Computed values

PBEsol+DMFT run on LiNi2As2 in I4/mmm finished: largest long-lived d-shell local moment in the paramagnetic state = 0.077 μB, max. d-shell μ_inst = 0.995 μB, quasi-particle mass in units of the bare band mass = 1.290
PBEsol+DMFT run on HfCr2C2 in R-3m, no. 166, with the lattice vectors of HfW2C2 finished: largest long-lived d-shell local moment in the paramagnetic state = 1.341 μB, max. d-shell μ_inst = 2.368 μB, quasi-particle mass in units of the bare band mass = 2.692
PBEsol+DMFT run on V5Mn6Si in Cmmm, no. 65 finished: largest long-lived d-shell local moment in the paramagnetic state = 0.383 μB, max. d-shell μ_inst = 2.050 μB, quasi-particle mass in units of the bare band mass = 1.503
PBEsol+DMFT run on MgCoPd2B in P4/mmm, no. 123 finished: largest long-lived d-shell local moment in the paramagnetic state = 0.483 μB, max. d-shell μ_inst = 1.417 μB, quasi-particle mass in units of the bare band mass = 2.142
PBEsol+DMFT run on Ni2AuIn in P4/mmm, no. 123 finished: largest long-lived d-shell local moment in the paramagnetic state = 0.083 μB, max. d-shell μ_inst = 0.968 μB, quasi-particle mass in units of the bare band mass = 1.489
PBEsol+DMFT run on Rb2LiMnH6 in P-3m1, no. 164 finished: largest long-lived d-shell local moment in the paramagnetic state = 2.233 μB, max. d-shell μ_inst = 2.510 μB
PBEsol+DMFT run on Ta6FeBi2 in P-62m, no. 189 finished: largest long-lived d-shell local moment in the paramagnetic state = 0.186 μB, max. d-shell μ_inst = 1.744 μB, quasi-particle mass in units of the bare band mass = 1.062
PBEsol+DMFT run on RbNaRuF6 in P312, no. 149 finished: largest long-lived d-shell local moment in the paramagnetic state = 1.849 μB, max. d-shell μ_inst = 2.081 μB
PBEsol+DMFT run on CoRh6Ag in P4/mmm, no. 123 (remark: not the ground state) finished: largest long-lived d-shell local moment in the paramagnetic state = 1.233 μB, max. d-shell μ_inst = 1.845 μB, quasi-particle mass in units of the bare band mass = 1.691
PBEsol+DMFT run on NbZn2Ge in P4/mmm, no. 123 finished: largest long-lived d-shell local moment in the paramagnetic state = 0.115 μB, max. d-shell μ_inst = 1.728 μB, quasi-particle mass in units of the bare band mass = 1.076
PBEsol+DMFT run on Sc2CrAu9 in P4/mmm, no. 123 finished: largest long-lived d-shell local moment in the paramagnetic state = 4.585 μB, max. d-shell μ_inst = 4.633 μB
PBEsol+DMFT run on NiCuZn2Se4 in I-42m, no. 121 finished: largest long-lived d-shell local moment in the paramagnetic state = 0.497 μB, max. d-shell μ_inst = 1.162 μB, quasi-particle mass in units of the bare band mass = 1.513
PBEsol+DMFT run on NbCo4Al3 in P4/mmm, no. 123 finished: largest long-lived d-shell local moment in the paramagnetic state = 0.136 μB, max. d-shell μ_inst = 1.727 μB, quasi-particle mass in units of the bare band mass = 1.342
PBEsol+DMFT run on Zn7CuO8 in P4/mmm, no. 123, under biaxial strain of -1% in the (110) plane finished: largest long-lived d-shell local moment in the paramagnetic state = 0.919 μB, max. d-shell μ_inst = 0.961 μB
PBEsol+DMFT run on layered perovskite Sr2VO4, under biaxial strain of +1.5% in the (001) plane finished: largest long-lived d-shell local moment in the paramagnetic state = 0.726 μB, max. d-shell μ_inst = 1.574 μB, quasi-particle mass in units of the bare band mass = 2.220
PBEsol+DMFT run on Mo2V2C3 in R3m, no. 160, under 4 GPa finished: largest long-lived d-shell local moment in the paramagnetic state = 0.193 μB, max. d-shell μ_inst = 1.756 μB, quasi-particle mass in units of the bare band mass = 1.174